Computed values

We ran r2SCAN+rVV10 on Ag3SiSe4 [Pmn21, orthorhombic] and found that its average QTAIM charge of Ag is 0.35 e, its average QTAIM charge of Si is 2.19 e and its average QTAIM charge of Se is -0.81 e.
We ran r2SCAN+rVV10 on ordered Rb1.5K0.5ThTe3 [C2/m, monoclinic] and found that its average QTAIM charge of Rb is 0.79 e, its average QTAIM charge of K is 0.78 e, its average QTAIM charge of Th is 2.06 e and its average QTAIM charge of Te is -1.21 e.
When Au2Pd7Ba3 [R-3m, rhombohedral] is calculated with r²SCAN, the average QTAIM charge of Ba is 1.24 e, the average QTAIM charge of Pd is -0.42 e and the average QTAIM charge of Au is -0.40 e.
When InLuO3 [P63cm, hexagonal] is calculated with r²SCAN, the average QTAIM charge of Lu is 2.23 e, the average QTAIM charge of In is 1.90 e and the average QTAIM charge of O is -1.38 e.
We ran r²SCAN on InTlFr2F6 [Fm-3m, cubic] and found that its average QTAIM charge of Fr is 0.93 e, its average QTAIM charge of Tl is 0.88 e, its average QTAIM charge of In is 2.16 e and its average QTAIM charge of F is -0.82 e.
When PdIrGe2 [Pmn21, orthorhombic] is calculated with r²SCAN, the average QTAIM charge of Ir is -0.68 e, the average QTAIM charge of Pd is -0.33 e and the average QTAIM charge of Ge is 0.51 e.
We ran r²SCAN on CuAl [P4/nmm] and found that its average QTAIM charge of Cu is -1.12 e and its average QTAIM charge of Al is 1.12 e.
When Bi3Mn4O15N [P312, trigonal] is calculated with r2SCAN+U+rVV10, the average QTAIM charge of Bi is 2.04 e, the average QTAIM charge of Mn is 2.02 e, the average QTAIM charge of N is 0.85 e and the average QTAIM charge of O is -1.00 e.
We ran r²SCAN on Mg2FeIrGe2 [Ibam] and found that its average QTAIM charge of Mg is 1.60 e, its average QTAIM charge of Fe is 0.11 e, its average QTAIM charge of Ir is -1.33 e and its average QTAIM charge of Ge is -0.99 e.
When GaAg [P-6m2, hexagonal] is calculated with r²SCAN, the average QTAIM charge of Ag is -0.13 e and the average QTAIM charge of Ga is 0.13 e.
We ran r2SCAN+rVV10 on BaSb2Se4 [P21/c, monoclinic] and found that its average QTAIM charge of Ba is 1.48 e, its average QTAIM charge of Sb is 1.00 e and its average QTAIM charge of Se is -0.87 e.
We ran r2SCAN+rVV10 on InAuSe2 [C2, monoclinic] and found that its average QTAIM charge of Au is 0.01 e, its average QTAIM charge of In is 1.11 e and its average QTAIM charge of Se is -0.56 e.
When RbTl2Sn2I7 [Imm2] is calculated with r2SCAN+rVV10, the average QTAIM charge of Rb is 0.87 e, the average QTAIM charge of Tl is 0.60 e, the average QTAIM charge of Sn is 0.93 e and the average QTAIM charge of I is -0.56 e.
When K3Rb2TeO6 [C2/m, monoclinic] is calculated with r²SCAN, the average QTAIM charge of Rb is 0.83 e, the average QTAIM charge of K is 0.84 e, the average QTAIM charge of Te is 3.36 e and the average QTAIM charge of O is -1.26 e.
When C10H7FN2O2 [P21, monoclinic] is calculated with r2SCAN+rVV10, the average QTAIM charge of C is 0.44 e, the average QTAIM charge of H is 0.21 e, the average QTAIM charge of O is -1.25 e, the average QTAIM charge of N is -1.33 e and the average QTAIM charge of F is -0.70 e.
We ran r2SCAN+U on Cu2MgP2O8 [P1, triclinic] and found that its average QTAIM charge of Cu is 1.31 e, its average QTAIM charge of Mg is 1.78 e, its average QTAIM charge of P is 3.88 e and its average QTAIM charge of O is -1.52 e.
We ran r²SCAN on Ir3Co [Pm-3m, cubic] and found that its average QTAIM charge of Co is 0.63 e and its average QTAIM charge of Ir is -0.21 e.
When MgAu11 [Cmmm] is calculated with r²SCAN, the average QTAIM charge of Mg is 1.66 e and the average QTAIM charge of Au is -0.15 e.
We ran r2SCAN+rVV10 on Cs2KCl3 [P-3m1] and found that its average QTAIM charge of Cs is 0.85 e, its average QTAIM charge of K is 0.86 e and its average QTAIM charge of Cl is -0.85 e.
When IrSnSrO6 [P-31c, trigonal] is calculated with r²SCAN, the average QTAIM charge of Sr is 1.71 e, the average QTAIM charge of Sn is 2.54 e, the average QTAIM charge of Ir is 2.29 e and the average QTAIM charge of O is -1.09 e.
When SrThN2 [R-3m] is calculated with r²SCAN, the average QTAIM charge of Sr is 1.44 e, the average QTAIM charge of Th is 2.34 e and the average QTAIM charge of N is -1.89 e.
We ran r²SCAN on CuCo2Ge [I4/mmm, tetragonal] and found that its average QTAIM charge of Co is -0.02 e, its average QTAIM charge of Cu is 0.03 e and its average QTAIM charge of Ge is 0.00 e.
When HfSc4N4 [R-3m, rhombohedral] is calculated with r²SCAN, the average QTAIM charge of Sc is 1.60 e, the average QTAIM charge of Hf is 2.19 e and the average QTAIM charge of N is -1.98 e.
When Pb5SrTe6 [C2/m, monoclinic] is calculated with r2SCAN+rVV10, the average QTAIM charge of Sr is 1.46 e, the average QTAIM charge of Pb is 0.78 e and the average QTAIM charge of Te is -0.90 e.